DFT results

At the hybrid DFT (HSE06) level, the Zn-Co pair (Zn_Si–Co_i) in diamond cubic silicon (charge 0, spin 1/2, about Cs symmetry, nucleus: Si with 4 Si at 2.36 to 2.39 Å and 1 Co at 2.81 Å, 2.81 Å from the atom with the most spin, mean of 2 alike) (remark: the ground state is unsure; may be spin-contaminated) shows a net spin within the atom's Voronoi cell of -0.008 electrons, a net s-electron spin within the atom's projector augmented-wave sphere of 0.002 electrons, a p-projected spin magnetization within the atom's PAW sphere of -0.006 electrons and a d-projected spin magnetization within the atom's PAW sphere of 0.002 electrons.
At the PBEsol on HSE06 geometries level, W on Hf's site next to a vacancy of O in HfZrO4 (Pc) (polar orthorhombic phase, Hf and Zr in alternate (001) planes, charge -1, spin 1/2, on the O site with 1 Hf and 2 Zr at a mean 2.11 Å, about C1 symmetry, nucleus: Zr with 6 O at 2.15 to 2.40 Å and 1 W at 2.81 Å, 2.81 Å from the atom with the most spin) (remark: this charge is never the stable one; the ground state is unsure) shows a net spin within the atom's Voronoi cell of 0.013 electrons.
According to PBEsol on HSE06 geometries, the Zr-F pair (Zr_Si–F_i) in quartz (silicon dioxide) (P3221) (charge 0, spin 1/2, about C1 symmetry, nucleus: F with 1 O at 2.05 Å, 1 Zr at 2.07 Å and 1 Si at 2.34 Å, part of the defect, 2.05 Å from the atom with the most spin) has a net spin within the atom's Voronoi cell of 0.255 electrons.
At the hybrid DFT (HSE06) level, Te on P's site next to interstitial H in zinc-blende GaP (F-43m) (charge +1, spin 1/2, about Cs symmetry, nucleus: P with 4 Ga at 2.36 to 2.37 Å, 2.36 Å from the atom with the most spin, mean of 2 alike) (remark: this charge is never the stable one) shows a net spin within the atom's Voronoi cell of 0.038 electrons, a net s-electron spin within the atom's projector augmented-wave sphere of 0.003 electrons, a p-projected spin magnetization within the atom's PAW sphere of 0.015 electrons and a d-projected spin magnetization within the atom's PAW sphere of 0.002 electrons.
At the hybrid DFT (HSE06) level, the Ga-In pair (Ga_Sn–In_Sn) in cassiterite (stannic oxide) (charge -1, spin 1/2, about Cs symmetry, nucleus: Sn with 6 O at 2.05 to 2.09 Å, 3.61 Å from the atom with the most spin) shows a net spin within the atom's Voronoi cell of 0.000 electrons.
At the r2SCAN on HSE06 geometries level, the Al–vacancy pair (Al_C–V_C) in cubic diamond (carbon) (charge -2, spin 1/2, about C2h symmetry, nucleus: C with 4 C at 1.53 to 1.55 Å, 2.44 Å from the atom with the most spin, mean of 4 alike) shows a net spin within the atom's Voronoi cell of 0.014 electrons.
At the r2SCAN on HSE06 geometries level, the Ge-Ge pair (Ge_Y–Ge_Y) in bixbyite yttria (charge -1, spin 1/2, on the Y site with 6 O at a mean 2.28 Å and the Y site with 6 O at a mean 2.28 Å, about C1 symmetry, nucleus: Y with 6 O at 2.22 to 2.32 Å, 3.83 Å from the atom with the most spin) (remark: this charge is never the stable one) shows a net spin within the atom's Voronoi cell of 0.007 electrons.
At the r2SCAN on HSE06 geometries level, the Ba-Cu pair (Ba_Hf–Cu_i) in baddeleyite-type hafnia (charge +1, spin 1, about C1 symmetry, nucleus: Hf with 7 O at 2.03 to 2.37 Å, 3.35 Å from the atom with the most spin) shows a net spin within the atom's Voronoi cell of -0.011 electrons.
According to hybrid DFT (HSE06), the P-Ti pair (P_Si–Ti_Si) in 4H-silicon carbide (4H polytype, charge 0, spin 1/2, on the quasi-cubic site of Si and the quasi-cubic site of Si, about C1 symmetry, nucleus: Si with 4 C at 1.84 to 1.89 Å, 3.09 Å from the atom with the most spin) has a net spin within the atom's Voronoi cell of 0.009 electrons, a net s-electron spin within the atom's projector augmented-wave sphere of 0.003 electrons and a p-projected spin magnetization within the atom's PAW sphere of 0.005 electrons.
At the PBEsol on HSE06 geometries level, N on O's site next to W on In's site in InGaZnO4 (P2/m) (Ga and Zn ordered in rows, charge +1, spin 1/2, on the In site with 6 O at a mean 2.19 Å and the O site with 1 Ga and 3 In at a mean 2.15 Å, about Cs symmetry, nucleus: W with 1 N at 1.80 Å and 5 O at 2.02 to 2.33 Å, part of the defect and with the most spin) (remark: sensitive to the k-mesh) shows a net spin within the atom's Voronoi cell of 0.618 electrons.
At the PBEsol on HSE06 geometries level, the Si-Sr pair (Si_La–Sr_La) in hexagonal lanthana (P-3m1) (charge +1, spin 1/2, about C1 symmetry, nucleus: La with 7 O at 2.35 to 2.70 Å, 2.7 Å from the atom with the most spin) (remark: a lower, rearranged state exists) shows a net spin within the atom's Voronoi cell of -0.005 electrons.
According to DD-PBE0 on HSE06 geometries, substitutional Cr on the Ti site in anatase titania (I41/amd) (charge -1, spin 3/2, about D2d symmetry, nucleus: Ti with 6 O at 1.90 to 2.01 Å, 3.01 Å from the atom with the most spin, mean of 4 alike) has a net spin within the atom's Voronoi cell of 0.010 electrons.
At the PBEsol on HSE06 geometries level, the N-vacancy pair (N_P–V_P) in cubic indium(III) phosphide (F-43m) (charge 0, spin 1/2, about C1 symmetry, nucleus: In with 1 N at 2.25 Å and 2 P at 2.64 Å, with the most spin) (remark: this charge is never the stable one) shows a net spin within the atom's Voronoi cell of 0.284 electrons.
At the DD-PBE0 on HSE06 geometries level, the S-O pair (S_Ge–O_i) in diamond-cubic germanium (at the measured lattice, charge +1, spin 1/2, about C1 symmetry, nucleus: Ge with 4 Ge at 2.44 to 2.45 Å, 3.92 Å from the atom with the most spin) shows a net spin within the atom's Voronoi cell of 0.031 electrons.
At the hybrid DFT (HSE06) level, the Sn-H pair (Sn_Ga–H_i) in ZB gallium(III) arsenide (charge +1, spin 1/2, about C3v symmetry, nucleus: Sn with 4 As at 2.60 to 2.95 Å, part of the defect and with the most spin) (remark: this charge is never the stable one) shows a net spin within the atom's Voronoi cell of 0.330 electrons, a net s-electron spin within the atom's projector augmented-wave sphere of 0.090 electrons, a p-projected spin magnetization within the atom's PAW sphere of 0.157 electrons and a f component of the site's PAW-sphere spin magnetisation of 0.001 electrons.
At the r2SCAN on HSE06 geometries level, the N-P pair (N_O–P_Si) in hafnon (hafnium orthosilicate) (charge +1, spin 1/2, about Cs symmetry, nucleus: Si with 4 O at 1.62 to 1.63 Å, 4.05 Å from the atom with the most spin) shows a net spin within the atom's Voronoi cell of 0.000 electrons.
At the hybrid DFT (HSE06) level, Hf on Al's site next to Ti on Al's site in wurtzite AlN (P63mc) (charge 0, spin 1, about C1 symmetry, nucleus: Hf with 4 N at 2.02 to 2.09 Å, part of the defect, 2.91 Å from the atom with the most spin) shows a net spin within the atom's Voronoi cell of 0.255 electrons, a net s-electron spin within the atom's projector augmented-wave sphere of 0.002 electrons, a p-projected spin magnetization within the atom's PAW sphere of 0.013 electrons and a d-projected spin magnetization within the atom's PAW sphere of 0.144 electrons.
According to hybrid DFT (HSE06), the Be-P pair (Be_Ga–P_N) in wurtzite gallium(III) nitride (charge 0, spin 1/2, about Cs symmetry, nucleus: Ga with 3 N at 1.92 to 1.94 Å and 1 P at 2.24 Å, 2.24 Å from the atom with the most spin, mean of 2 alike) has a net spin within the atom's Voronoi cell of 0.013 electrons, a net s-electron spin within the atom's projector augmented-wave sphere of -0.002 electrons, a p-projected spin magnetization within the atom's PAW sphere of 0.003 electrons and a d-projected spin magnetization within the atom's PAW sphere of 0.006 electrons.
At the PBEsol on HSE06 geometries level, the Y-vacancy pair (Y_Al–V_O) in alpha-aluminum oxide (R-3c) (charge +1, spin 1/2, about C1 symmetry, nucleus: Y with 9 O at 2.07 to 3.04 Å, part of the defect, 3.06 Å from the atom with the most spin) shows a net spin within the atom's Voronoi cell of 0.230 electrons.
According to DD-PBE0 on HSE06 geometries, the La-H pair (La_Zr–H_i) in monoclinic zirconium dioxide (charge -1, spin 1/2, about C1 symmetry, nucleus: La with 7 O at 2.26 to 2.46 Å, part of the defect, 3.61 Å from the atom with the most spin) (remark: this charge is never the stable one) has a net spin within the atom's Voronoi cell of 0.006 electrons.
At the DD-PBE0 on HSE06 geometries level, P on Si's site in ZrSiO4 (I41/amd) (charge -2, spin 1/2, about C1 symmetry, nucleus: Si with 4 O at 1.66 to 1.74 Å and 1 P at 2.45 Å, 2.45 Å from the atom with the most spin) (remark: this charge is never the stable one) shows a net spin within the atom's Voronoi cell of 0.037 electrons.
According to PBEsol on HSE06 geometries, the F-Zn pair (F_O–Zn_Ga) in beta-gallium(III) oxide (charge +1, spin 1/2, on the Ga site with 4 O at a mean 1.84 Å and the O site with 3 Ga at a mean 1.91 Å, about C1 symmetry, nucleus: F with 1 Zn at 2.02 Å and 2 Ga at 2.07 to 2.10 Å, part of the defect, 3.1 Å from the atom with the most spin) has a net spin within the atom's Voronoi cell of 0.001 electrons.